Calculated properties

Compound & Symmetry & Case & Theory & Remark & Result \\
\hline
(111) surface of diamond covered with hydrogen except at the reaction site & - & reaction BH3(g) → BH2* + H* (dissociative adsorption) at two neighbouring top atoms (bare C and bare C), 0.88 nm² supercell & RPBE//r2SCAN+rVV10 & not checked against measurements; a structure isn't fully relaxed; its electronic state is in doubt & product energy referenced to the separated reactants -3.17 eV \\
amorphous SiO2 surface at a coverage of 4.1 OH per nm² & - & N atom (in C11H24HfN3; bonded to 2 C and Hf; one of 2 alike) of reacted HfCp(NMe2)3 (turned into C11H24HfN3 (with H from the slab, on O)), adsorbed at an areal density of 0.69/nm² & r2SCAN ΔSCF on r2SCAN+rVV10 geometries & not checked against measurements; one small patch, and a learned potential made the glass; the surface is metastable, as it has a lower form; other products may be lower & N 1s core-level shift (CLS) vs. N bonded to 2 C and Hf in gas-phase CpHf(NMe2)3, averaged over 3 such atoms -0.08 eV; initial-state effect on the N 1s CLBE shift, referenced to N bonded to 2 C and Hf in HfCp(NMe2)3 vapor, mean over 3 such atoms 0.56 eV; screening part of the nitrogen 1s chemical shift, ref. N bound to 2 C and Hf in gaseous (C5H5)Hf(NMe2)3, averaged over 3 such atoms -0.64 eV \\
saturated GaAs(110) with one Ga–OH bond per topmost Ga and one As–H bond per topmost As & - & band of the skeletal bend at Mo bonded to Cl and three O (mixed with the skeletal bend at Ga bonded to three As and O; one mode per cell) at the reacting site after the step O-H* + MoO2Cl2 → O-MoO2Cl* + HCl, 1.4 nm² surface cell & DFT-PBEsol & not checked against measurements; the product may have lower forms & infrared band strength per cell for out-of-plane polarisation 1.5 km/mol \\
shorted parallel-plate capacitor made of (0001)-oriented WZ Al0.67Sc0.33N and (111)-oriented, titanium-terminated TiN electrodes & - & 8 cation monolayers, minority cation in zigzag chains, rock-salt TiN adapted to the film's in-plane lattice, sharp single-domain model, top contact with its interfacial metal plane replaced by Ru, polarization pointing from the top interface toward the bottom & LDA on r2SCAN+rVV10 geometries & not checked against measurements; the electrode is strained by up to 5.6%; an electrode reconstructed & electric field across the film thickness (negative when opposing the polarisation) -0.4 MV/cm \\
a Si vacancy near the interface of HfO2 on Si(001) & - & 1.6 Å into the Si from interface 2, the lower (001) face of Si against HfO2, at a site bonded to 4 Si & DFT-HSE06 & one site in one model; one charge is only metastable; a nearby site is lower; a lower state of another sort isn't counted; the defect moves or rebonds away from this site; includes a wider rearrangement of the stack; not converged with the cell's size; this method missed its lab check & +1/0 CTL with respect to the VBM of Si 1.42 eV; thermodynamic transition level (+1/0), energy below the conduction band minimum of Si -0.29 eV; +1/0 trap level above the valence band edge of amorphous HfO2 4.27 eV; (+1/0) charge transition level below the CBM of amorphous HfO2 1.29 eV \\
the reaction SiCl2OC(CH3)(CHC(CH3)(O))* → acac* + SiCl2* on Co/Si-terminated CoSi2(110) & - & acac: acetylacetonate & harmonic transition-state theory on rev-vdW-DF2 & this method missed its lab check on barriers & lg(k_fwd/s⁻¹) at 200 °C 7.8; lg(k_fwd/s⁻¹) at 300 °C 8.7; lg(k_fwd/s⁻¹) at 400 °C 9.3; log10 kb (s⁻¹ per site, unit coverages) at 300 °C 10.4 \\
5-layer stack of BN in Ab Ba Ac Cb Bc stacking & - & site letters run upward through the stack, cations lowercase and anions uppercase & rev-vdW-DF2 & not checked against measurements; this method probably binds layers somewhat too strongly & binding energy per interface between layers 21.23 meV/Å^2 \\
tetragonal (P42/nmc) HfO2 with Al on 3.12% of the cation sites and P on 3.12% of the cation sites & - & stress-free, one quasi-random Hf30AlPO64 cell & r2SCAN+rVV10 & this method missed its lab check; the tetragonal cell is distorted, and is tetragonal only on average & mean static k value at fixed strain 37.3; lowest principal static dielectric constant at constant strain 20.6; intermediate principal low-frequency dielectric constant at constant strain, ionic plus electronic 40.7; maximum principal value of the clamped static dielectric tensor (constant strain) 50.8 \\
monoclinic zirconium dioxide & - & Te on the O site (TeO), charge +1, spin 1/2, on the O site with 3 Zr at a mean 2.09 Å, about C1 symmetry, nucleus: O with 4 Zr at 2.09 to 2.38 Å, 2.87 Å from the atom with the most spin & DFT-HSE06 & this charge is never the stable one & isotropic ¹⁷O HFCC -8.62 MHz; anisotropic part b of the ¹⁷O hyperfine interaction (A∥ = a_iso + 2b) -1.88 MHz; quadrupolar coupling constant χ of oxygen-17 -1.11 MHz; asymmetry parameter η 0.49; spin density integrated over the atom's Voronoi cell 0.014 electrons; s-orbital spin population in the atom's PAW sphere 0.001 electrons \\
W on Ga's site near the interface of amorphous Al2O3 on amorphous InGa3Zn2O8 & - & 0.6 Å into the amorphous InGa3Zn2O8 from interface 1, at a site bonded to 4 O, Fermi level at the VBM of amorphous InGa3Zn2O8, against bcc W and α-Ga & DFT-r2SCAN & one site in one model; includes a wider rearrangement of the stack; a lower state of another sort isn't counted; not converged with the cell's size; not checked against measurements & E_f (q = +3) -5.97 eV \\
Hg-doped GaAs (F-43m, 3.4×10²⁰ cm⁻³, 1.56% of Ga sites substituted) & - & neutral dopants in a periodic supercell, undoped r2SCAN lattice parameters, without SOC & LAK on r2SCAN geometries & the same calculation in HSE06 missed its lab check & computed Eg(charged) − Eg(neutral) for the undoped host with as many holes in jellium 0.000 eV; blue shift of the absorption edge of the undoped host at the same hole concentration in jellium 0.281 eV; hole optical effective mass (undoped host, same hole concentration, jellium background) 0.411 m_e; ħω_p (unscreened, undoped host with jellium background, equal hole density) 1.07 eV \\
substitutional S on the Si site with added H near the Si3N4/Si(001) interface & - & d_int = 3.3 Å (in Si, from interface #1) & HISS & one site in one model; one charge is only metastable; the same calculation in HSE06 missed its lab check & +3/+1 CTL with respect to the VBM of Si -0.12 eV; +2/+1 CTL with respect to the VBM of Si -0.57 eV \\
H_i near the HfO2/SiO2/Si0.75Ge0.25(001) interface (Si0.75Ge0.25 strained to Si) & - & 1.4 Å deep in a-SiO2 from interface 1 (top (001) surface of Si0.75Ge0.25), bonded to 2 Si at q = +1, to 1 Si at q = -1 & TASK & one site in one model; its rebonding leaves an atom further out short of a bond; its depth differs with its charge; the same calculation in HSE06 missed its lab check & effective Hubbard correlation energy U of the defect at charge 0 0.63 eV \\
TiN(111), with a full layer of NH in the places of the next N & - & N atom (in F2HN, which has no bond to the surface; bonded to H and 2 F; donating an H bond to N) of reacted NF3 (split into F2HN (with H from the slab, with no bond to the surface) and F (on Ti)), coverage 1.08 per nm² & RPBE ΔSCF on r2SCAN+rVV10 geometries & not checked against measurements; an idealized termination; other products may be lower; a charge-transfer final state, so the main line may lie higher & EB(N 1s) + Φ(adsorbate-free surface) − EB(N 1s of N bonded to 3 F in gas-phase NF3) -9.27 eV \\
a-GaZnO (Ga:Zn = 2:1) & - & O atom (bonded to 1 Ga and 2 Zn at 1.87 to 1.91 Å), quenched, defect-free, sample ID 5 & r2SCAN with semicore states & such values missed their lab check; a learned potential made the glass & ¹⁷O quadrupole coupling C_Q (eQV_zz/h) 5.56 MHz \\
gaseous SbCl3(PMe3) & - & name: trichloro(trimethylphosphine)antimony & PBE0-D3(BJ)//ωB97X-D3(BJ) & not checked against measurements & ionisation energy (vertical) 8.69 eV; IE_ad (cation made up of loosely associated fragments) 7.76 eV; adiabatic electron affinity (EA_a) 1.40 eV; vertical detachment energy of the anion 2.50 eV \\
gas-phase reaction e + HfCl4(C2H4) → HfCl3(C2H4) + Cl⁺ + 2e & - & - & CCSD(T)//ωB97X-D3(BJ) & not checked against measurements & thermochemical onset at 0 K 17.11 eV \\
second transition state in the aqueous cleavage of the In-N bond of InCl2(H2O)-NHIn(OH)2(H2O) (a cluster model of InN) by H2O2 (keeping its O-O bond) & - & 3 further explicit waters, etchant at 1 mol/L, a path on which the metal first binds the new group; at this point: In-N breaks and 2 H transfers & B3LYP-D4/C-PCM & - & r(In–N_leaving) 2.875 Å; imag. freq. (abs. value) 174 cm-1 \\
R3m-structured InGaZnO4 with 7.7×10²⁰ Sb atoms per cubic centimeter in place of 6.25% of its Ga atoms & - & separate Ga and Zn layers, neutral dopants (periodic supercell), pristine r2SCAN lattice, site symmetry 3m, spin-orbit coupling excluded & DFT-r2SCAN & not checked against measurements; another form is close in energy, and other methods may prefer it & computed mean Sb s-like gap-state energy above the VB edge 1.59 eV; computed Sb-s impurity band bottom relative to EV 1.50 eV; computed E_top − E_VBM of the Sb s in-gap band 1.65 eV; occupation of the in-gap Sb s state 100 %; Sb s gap level, fraction on Sb 29 % \\
IGZO (InGaZnO4) & P2/m & W–F complex (W_In–F_i), Ga and Zn ordered in rows, charge +1, spin 1/2, on the In site with 6 O at a mean 2.19 Å, about Cs symmetry, nucleus: O with 1 Zn at 2.05 Å, 1 W at 2.08 Å and 2 In at 2.13 to 2.19 Å, 2.08 Å from the atom with the most spin, mean of 2 alike & DD-PBE0 on HSE06 geometries & sensitive to the k-mesh & isotropic ¹⁷O HFCC -1.40 MHz; anisotropic part b of the ¹⁷O hyperfine interaction (A∥ = a_iso + 2b) -3.99 MHz; quadrupolar coupling constant χ of oxygen-17 -0.81 MHz; spin density integrated over the atom's Voronoi cell 0.040 electrons \\
B in place of Zn at the 180° domain wall on (21-30) in wurtzite ZnO & - & an IDB* with a kink every 2½ cells, whose step moves those kinks, charge +1, one defect per 89 Å² of wall & PBEsol on r2SCAN+rVV10 geometries & not checked against measurements & pristine-wall migration barrier for the same area of wall 0.482 eV \\
gaseous TaClBr3 & - & name: tribromochlorotantalum & binary-encounter-Bethe (BEB) theory on G0W0 levels//ωB97X-D3(BJ) & not checked against measurements & total EI cross section (50 eV) 20.4 Å²; total EI cross section (70 eV) 20.8 Å²; total EI cross section (100 eV) 19.5 Å²; total EI cross section (200 eV) 14.7 Å²; total EI cross section (500 eV) 8.29 Å²; total EI cross section (1000 eV) 4.94 Å² \\
reaction Ru(cymene)(chd)* → Ru(cymene)* + chd* on Ru(0001) precovered with 5.0 O per nm² & - & 1.59 nm² cell, chd: 1,3-cyclohexadiene, cymene: p-cymene & harmonic transition-state theory on optB88-vdW//rev-vdW-DF2 & the same calculation in rev-vdW-DF2 missed its lab check on clean surfaces' barriers; the barrier may be too high, as the path starts above the reactants' lowest state; the path may rise further; only an estimate, as no saddle converged; may be too fast, as any rise to the separated fragments isn't counted & lg(k_fwd/s⁻¹) at 200 °C -2.0; lg(k_fwd/s⁻¹) at 300 °C 0.6; lg(k_fwd/s⁻¹) at 400 °C 2.5 \\
(Zn, Si)-codoped w-AlN with Zn on 16.7% and Si on 16.7% of cation sites & - & biaxially strained (+2%) (0001) film, single Al32Zn8Si8N48 SQS, coherent polarization reversal through the layered hexagonal phase & HSE06 on r2SCAN+rVV10 geometries & not checked against measurements & ferroelectric switching barrier 384.0 meV per formula unit \\
beta-gallium(III) oxide & C2/m & C–Fe complex (CO–FeGa), charge +1, spin 2, on the Ga site with 6 O at a mean 2.00 Å and the O site with 3 Ga at a mean 1.87 Å, about Cs symmetry, nucleus: O with 2 Ga at 1.84 to 1.95 Å and 1 Fe at 1.93 Å, 1.93 Å from the atom with the most spin, mean of 2 alike & DFT-HSE06 & may be spin-contaminated & isotropic ¹⁷O HFCC -16.4 MHz; anisotropic part b of the ¹⁷O hyperfine interaction (A∥ = a_iso + 2b) 2.17 MHz; quadrupolar coupling constant χ of oxygen-17 4.08 MHz; asymmetry parameter η 0.55; spin density integrated over the atom's Voronoi cell 0.128 electrons; s-orbital spin population in the atom's PAW sphere 0.008 electrons \\
reaction Ni(EtCp)2(g) + 3 Al(N(CH3)2)3(g) → NiAl3(s) + 23/2 C2H2(g) + 9 HCN(g) + 20 H2(g) & - & - & ωB97M(2) with measured sublimation enthalpies and rev-vdW-DF2's formation energy of the solid & the same calculation in ωB97M-V missed its lab check & ΔH_rxn(298 K) 42.77 eV \\
zircon-type ZrSiO4 & - & vacancy–vacancy complex (VO–VZr), charge 0, atom: Zr with 7 O at 1.97 to 2.24 Å, 3.7 Å from the defect & DFT-r2SCAN & - & Zr Bader charge q (ground state) 2.73 e; shift in the QTAIM atomic charge of Zr from its value in the defect-free crystal -0.02 e \\
niobium trialuminide (NbAl3) & I4/mmm & vacancy-mediated Si diffusion, substituting for Al, as a complex with a vacant Al site & RPBE on r2SCAN geometries & not checked against measurements; activation energies built on it missed their lab check & activation energy for migration within the (001) plane 1.07 eV; upper-bound activation energy for migration in three dimensions 1.26 eV; highest saddle-point energy for solute jumps, relative to the most stable solute–vacancy pair 1.03 eV \\
initially bare ZrN(100), after adsorbing 9.5 S per nm² & - & 0.84 nm² cell & r2SCAN+rVV10 & a rebuilt layer, which a real surface needn't reach; from a provisional projection; the slab may be too thin & mean S-Zr ICOHP for added S bonded to 3 Zr -3.63 eV; mean S-Zr bond order (ICOBI) for added S bonded to 3 Zr 0.70 \\
antiparallel bilayer of CdI2-type ZnBr2 on HfSe2 midway between AbC AcB and AbC BaC stacking & - & stacking sequence read from the bottom up, capital letters denote anions, lattice-matched by strain & HSE06-D3(BJ) on r2SCAN+rVV10 geometries & not checked against measurements; sensitive to the layer spacing, which this method didn't relax & energy difference relative to the AbC AcB stacking configuration 22.36 meV per unit cell \\
gas-phase ion-pair formation e⁻ + Si(OMe)3(dmp) → Si(OMe)2(dmp)⁺ + OCH3⁻ + e⁻ & - & dmp: 3-dimethylaminopropyl & r2SCAN-D4//ωB97X-D3(BJ) & not checked against measurements & thermochemical onset at 0 K 7.14 eV \\
clean Ge(100)-p(2×2) with buckled dimers & - & surface Ge atom (bonded to 3 Ge, and to N of the adsorbate; 0.6 Å below the adsorbate-free surface's top heavy atom; one of 2 alike) beside intact adsorbed Ti(NMe2)4, adsorbed at an areal density of 0.78/nm² & r2SCAN on r2SCAN+rVV10 geometries & - & ground-state q_Bader(Ge) 0.33 e; final-state Bader charge of Ge, including the core-hole charge 0.11 e \\